Computed values

According to HISS, a Zn antisite on the Ga site in InGaZnO₄ [#10] (with its cations ordered, net spin 1 μB at charge 0 and 0 μB at charge -1) (remark: such barriers missed their lab check, and real ones can be far lower) has a classical capture barrier from the configuration-coordinate curves (electron capture at charge 0) of 0.46 eV, a Marcus capture barrier (electron capture at charge 0) of 0.62 eV and a Marcus capture barrier (hole capture at charge -1) of 0.00 eV.
According to r²SCAN, the In–vacancy pair in Si (net spin 0 μB at charge +1 and 1 μB at charge 0) (remark: it has rearranged away from the named sites; such barriers missed their lab check, and real ones can be far lower) has a classical capture barrier from the configuration-coordinate curves (hole capture at charge 0) of 0.33 eV and a Marcus capture barrier (hole capture at charge 0) of 0.29 eV.
At the DD-r2SCAN level, a F-for-O substitution in quartz (SiO₂) [#154] (net spin 1 μB at charge 0 and 0 μB at charge -1, in a metastable form at charge -1) (remark: one charge is never the lowest (negative U); such barriers missed their lab check, and real ones can be far lower) shows a classical capture barrier from the configuration-coordinate curves (electron capture at charge 0) of 0.13 eV and a Marcus capture barrier (electron capture at charge 0) of 0.12 eV.
At the HSE level, an O-for-C substitution paired with a vacant Si site in 4H-SiC (on the hexagonal site of C and the quasi-cubic site of Si, net spin 1 μB at charge -1 and 0 μB at charge -2) (remark: the carrier changes its orbital on the way; such barriers missed their lab check, and real ones can be far lower) shows a classical capture barrier from the configuration-coordinate curves (electron capture at charge -1) of 0.11 eV and a Marcus capture barrier (electron capture at charge -1) of 0.13 eV.
According to HISS, S on N's site in beta-Si3N4 [P63/m] (on the N site with 3 Si neighbours at a mean 1.73 Å, net spin 0 μB at charge +1 and 1 μB at charge 0) (remark: one charge is never the lowest (negative U); one vibration describes it poorly; from an extrapolated curve; such barriers missed their lab check, and real ones can be far lower) has a classical capture barrier from the configuration-coordinate curves (electron capture at charge +1) of 0.02 eV, a Marcus capture barrier (electron capture at charge +1) of 0.04 eV and a Marcus capture barrier (hole capture at charge 0) of 0.53 eV.
According to HSE, a Mn-for-Ga substitution paired with a vacant Ga site in GaN (net spin 3 μB at charge -2 and 4 μB at charge -3) (remark: from an extrapolated curve; such barriers missed their lab check, and real ones can be far lower) has a classical capture barrier from the configuration-coordinate curves (hole capture at charge -3) of 1.42 eV.
According to DD-r2SCAN, an Au-for-Hf substitution in baddeleyite-type HfO₂ (net spin 0 μB at charge -3 and 1 μB at charge -4) (remark: it has rearranged away from the named sites; one charge is never the lowest (negative U); such barriers missed their lab check, and real ones can be far lower) has a classical capture barrier from the configuration-coordinate curves (electron capture at charge -3) of 0.19 eV.
At the HISS level, a Fe-for-Ga substitution in monoclinic Ga₂O₃ (on the Ga site with 6 O neighbours at a mean 2.00 Å, net spin 5 μB at charge 0 and 4 μB at charge -1) (remark: the host also self-traps holes; this level is far from its measurements; such barriers missed their lab check, and real ones can be far lower) shows a classical capture barrier from the configuration-coordinate curves (hole capture at charge -1) of 2.14 eV and a Marcus capture barrier (hole capture at charge -1) of 2.17 eV.
According to DD-r2SCAN, Hg on Zr's site in monoclinic ZrO2 [P21/c] (net spin 1 μB at charge -1 and 0 μB at charge -2) (remark: one charge is never the lowest (negative U); the carrier changes its orbital on the way; the host also self-traps holes; from an extrapolated curve; such barriers missed their lab check, and real ones can be far lower) has a classical capture barrier from the configuration-coordinate curves (hole capture at charge -2) of 0.20 eV.
At the HISS level, Pt on Hf's site in HfZrO4 [Pc] (net spin 1 μB at charge -1 and 0 μB at charge -2, in a metastable form at charge -2) (remark: one vibration describes it poorly; the host also self-traps holes; such barriers missed their lab check, and real ones can be far lower) shows a classical capture barrier from the configuration-coordinate curves (hole capture at charge -2) of 2.11 eV and a Marcus capture barrier (hole capture at charge -2) of 0.79 eV.
According to DD-r2SCAN, a C-for-N substitution in AlN (net spin 0 μB at charge +5 and 1 μB at charge +4, in a metastable form at charge +4) (remark: it has rearranged away from the named sites; an unsure charge correction; such barriers missed their lab check, and real ones can be far lower) has a classical capture barrier from the configuration-coordinate curves (hole capture at charge +4) of 0.02 eV and a Marcus capture barrier (hole capture at charge +4) of 0.02 eV.
According to r²SCAN, an O self-interstitial in α-Al₂O₃ [#167] (net spin 1 μB at charge +1 and 0 μB at charge 0) (remark: from an extrapolated curve; such barriers missed their lab check, and real ones can be far lower) has a classical capture barrier from the configuration-coordinate curves (hole capture at charge 0) of 0.17 eV and a Marcus capture barrier (hole capture at charge 0) of 0.14 eV.